Calculated properties

HISS run on zinc-blende boron arsenide, Hᵢ, net spin 0 μB at charge +1 and 1 μB at charge 0 (remark: such values missed their lab check) finished: vertical emission energy if radiative (electron capture at charge +1) = 1.01 eV, vertical photoionization energy (electron release from charge 0) = 1.59 eV, vertical emission energy if radiative (hole capture at charge 0) = 0.56 eV, vertical photoionization energy (hole release from charge +1) = 1.14 eV
r2SCAN+rVV10 run on tellurobismuthite (bismuth telluride), Sb(Bi) finished: Bader charge of the Sb atom (defect charge 0) = 0.59 e
r2SCAN run on interstitial Nb in amorphous Ni₅₀Ta₅₀, relaxed from the largest voids, mean over sites (remark: this method missed its lab check; a learned potential made the glass; other atoms move most in some hops; single hops understate the barrier to diffusion) finished: barrier of the easiest single hop = 1.85 eV
HSE06 run on beta-silicon nitride, (C(Si)–Ti(Si)) defect complex, net spin 0 μB at charge 0 and 1 μB at charge -1, in a metastable form at charge 0 (remark: such barriers missed their lab check, and real ones can be far lower) finished: Marcus capture barrier (electron capture at charge 0) = 1.39 eV, classical capture barrier from the configuration-coordinate curves (hole capture at charge -1) = 2.30 eV, Marcus capture barrier (hole capture at charge -1) = 2.02 eV
r2SCAN run on non-crystalline In-Ga oxide of metal composition In:Ga = 1:5, O atom (bonded to 3 Ga at 1.85 to 1.90 Å) (the 3rd highest in coupling of 3 such), defect-free, quenched sample 7 (remark: such values missed their lab check; a learned potential made the glass) finished: quadrupole coupling C_Q of ¹⁷O = 5.31 MHz, field-gradient asymmetry η = 0.29
r2SCAN+rVV10 run on Na-substituted SrZrO₃ perovskite (2 Na replacing Sr, 1 O vacancy, 8-f.u. cell), lowest arrangement found, stress-free, space group Pm, pseudocubic axes a ≤ b ≤ c (remark: not checked against measurements; includes local shifts around the defects) finished: mean polar displacement of Zr along a = 0.023 Å, mean polar displacement of Zr along b = 0.014 Å, mean polar displacement of Zr along c = 0.000 Å
RPBE//rev-vdW-DF2 run on cleavage of SiH₂Cl₂* into SiHCl₂* and H* on the (100) face of Co/Si-terminated CoSi predosed with 0.6 iPr-dad per square nanometre, 1.56 nm² cell, iPr-dad: 1,4-diisopropyl-1,4-diazabutadiene (remark: an adsorbed state may be short-lived) finished: activation barrier from the adsorbed reactant = 0.39 eV
r2SCAN run on non-crystalline Ga-Zn oxide of metal composition Ga:Zn = 5:1, Ga atom (bonded to 4 O; 3.33 Å from the defect) at an O vacancy (charge +2; the missing O was bonded to 3 Ga; nearest metals Ga at 2.0 Å, Ga at 2.1 Å, Ga at 2.7 Å, Ga at 2.9 Å and Ga at 3.3 Å) (remark: not checked against measurements; a learned potential made the glass; includes a lasting rearrangement of the glass; without the cell's charged background, about 0.2 eV higher per unit of positive charge; with the core hole its sign may differ) finished: initial-state Ga 1s binding-energy shift (relative to its element's mean in the defect-free film) = 0.47 eV, initial-state Ga 1s binding-energy shift (relative to the same atom without the defect) = 0.08 eV